| Crystal | Space group | Method | Mean separation ⟨d⟩ between potassium and its 18 closest neighbors [Å] | Mean separation ⟨d⟩ between cesium and its 18 closest neighbors [Å] |
|---|---|---|---|---|
| CsKAg2ZrS4 | P2 | r2SCAN meta-GGA | 3.920 | 3.956 |